Computed values

rhombohedral Ac$_{2}$PI (#166) was studied in r2SCAN meta-GGA, where its magnetic moment equals 0.00 μB per atom.
Within r2SCAN meta-GGA, orthorhombic NaTl$_{2}$VO$_{4}$ (#44) is found to have a magnetic moment of 0.00 μB per atom.
hexagonal Mg$_{3}$Ti$_{2}$B$_{10}$ (#191) was studied in r2SCAN meta-GGA, where its magnetic moment equals 0.00 μB per atom.
monoclinic Sb$_{2}$SiO$_{5}$ (#15) was studied in DFT (PBEsol), where its magnetic moment equals 0.00 μB per atom.
CrB-type SrSi (#63) was studied in r²SCAN+rVV10, where its magnetic moment equals 0.00 μB per atom.
Within r²SCAN+rVV10, tetragonal Na$_{2}$CdSnTe$_{4}$ (#121) is found to have a magnetic moment of 0.00 μB per atom.
Within r2SCAN meta-GGA, Lu2RuZn (Amm2) is found to have a magnetic moment of 0.00 μB per atom.
TiTaMo2 (Fm-3m) was studied in r2SCAN meta-GGA, where its magnetic moment equals 0.00 μB per atom.
hexagonal Th$_{3}$Zr$_{3}$PdSb$_{2}$ (#189) was studied in r2SCAN meta-GGA, where its magnetic moment equals 0.00 μB per atom.
Within rev-vdW-DF2, hexagonal MgGa$_{2}$ (#194) is found to have a magnetic moment of 0.00 μB per atom.
TlBiSe2 (R3m) was studied in r²SCAN+rVV10, where its magnetic moment equals 0.00 μB per atom.
monoclinic Lu(H$_{2}$PO$_{2}$)$_{3}$ (#12) was studied in r2SCAN meta-GGA, where its magnetic moment equals 0.00 μB per atom.
rhombohedral Ag$_{2}$TaSbO$_{6}$ (#148) was studied in r2SCAN meta-GGA, where its magnetic moment equals 0.00 μB per atom.
Within DFT (PBEsol), tetragonal Y$_{2}$Zr$_{2}$MoH$_{6}$ (#139) is found to have a magnetic moment of 0.00 μB per atom.
Within r2SCAN meta-GGA, rhombohedral CaTh$_{2}$Cu$_{2}$P$_{4}$ (#166) is found to have a magnetic moment of 0.00 μB per atom.
tetragonal MgIrSn$_{4}$ (#125) was studied in r2SCAN meta-GGA, where its magnetic moment equals 0.00 μB per atom.
Within r2SCAN meta-GGA, tetragonal Nb$_{4}$WTe$_{4}$ (#87) is found to have a magnetic moment of 0.00 μB per atom.
Within r²SCAN+rVV10, KPb2Cl5 (P21/c) is found to have a magnetic moment of 0.00 μB per atom.
monoclinic CsLaP$_{4}$O$_{12}$ (#4) was studied in r2SCAN meta-GGA, where its magnetic moment equals 0.00 μB per atom.
VW8AlSi2 (P42/mmc) was studied in r2SCAN meta-GGA, where its magnetic moment equals 0.00 μB per atom.
trigonal ZrRh$_{2}$P$_{2}$ (#164) was studied in r2SCAN meta-GGA, where its magnetic moment equals 0.00 μB per atom.
Within r²SCAN+rVV10, cubic Hg$_{4}$SbTe$_{3}$ (#215) is found to have a magnetic moment of 0.00 μB per atom.
rhombohedral Ba$_{3}$Sn$_{2}$Te$_{2}$ (#166) was studied in vdW-DF3-opt2, where its magnetic moment equals 0.00 μB per atom.
orthorhombic CaMgCd (#74) was studied in DFT (PBEsol), where its magnetic moment equals 0.00 μB per atom.